Computed values

[DFT (r2SCAN)] Ti₅Se₄ [I4/m], Tiᵢ× defect, 27-atom cell: density of states within about 0.4 eV of the Fermi level = 0.688 states/eV per atom
[HSE06+D3(BJ)] GaAlO3 [R3m], sheet, 1 layer (remark: doubtful): electron affinity = 6.55 eV
[PET-MAD-S 1.6 (machine-learned potential)] Pb₂Cd₂CuAu [F222]: bulk modulus = 61 GPa
[DFT (PBE)] TaWSi₄ [Cmmm], (100) surface plane, 4.6 Å film: density of states within about 0.2 eV of the Fermi level = 0.869 states/eV per atom
[PBE+D3(BJ)] diamond-cubic germanium [Fd3̄m], (001) surface plane, 4.3 Å film, hydrogen-capped: electron affinity = 3.24 eV
[DFT (PBEsol)] ordered PdGe₀.₅Si₀.₅ [Pmc2₁]: formation energy = -0.55 eV/atom
[DFT (PBE)] AlIn₂As₃ [P3m1], V(As)× defect (site 1 of 6), 48-atom cell, from the pure elements: formation energy = 3.17 eV
[DFT (r2SCAN)] zinc-blende Si₀.₅Ge₀.₅, P(Ge) defect, 1 in 16: lattice constant a = 5.537 Å, mean distance from the doped site to its 4 nearest neighbours = 2.349 Å, change in volume per atom = -1.125 %
[PBE+D3(BJ)] BiSb₃S₃Te₃ [Cm], isolated sheet, 1 layer: mean distance to the nearest neighbour = 2.682 Å, height between the outermost atoms = 7.437 Å, lattice constant a = 4.012 Å, lattice constant b = 14.38 Å
[PBE0@PBE] 2H-WTe2 [P63/mmc], sheet, 1 layer: ionization potential = 5.22 eV
[DFT (PBEsol)] WSSe [P6̄m2], N(Se) defect, 1 in 8: calculated gap between filled and empty levels = 0.000 eV
[r²SCAN+D3(BJ)] ordered InSe₀.₅S₀.₅ [R3m], isolated sheet, 4 layers: electron effective mass = 0.19 m_e
[MEAM (force field)] NiCo₂Fe₃ [P4/mmm]: shear modulus (Hill average) = 65.73 GPa, Young's modulus (Hill average) = 177.8 GPa, elastic constant C11 = 228.4 GPa, elastic constant C12 = 187.7 GPa, elastic constant C13 = 189.7 GPa, elastic constant C33 = 222.0 GPa
[DFT (r2SCAN)] ordered Cd₀.₅Zn₀.₅O [P3m1], F(O) defect (next to 4 Zn), 1 in 16: lattice constant a = 3.410 Å, lattice constant c = 11.30 Å, mean distance from the doped site to its 4 nearest neighbours = 2.212 Å, change in volume per atom = 1.158 %
[DFT-LDA] vanadium(III) chloride (VCl₃) [R3̄]: density of states within about 0.2 eV of the Fermi level = 0.979 states/eV per atom, spin polarisation near the Fermi level = 100 %, largest spin moment on one atom = 1.777 μB
[PET-MAD-S 1.6+D3(BJ) (machine-learned potential)] fergusonite LaNbO4 [C2/c], (010) surface, 17.1 Å film: surface energy = 1.18 J/m2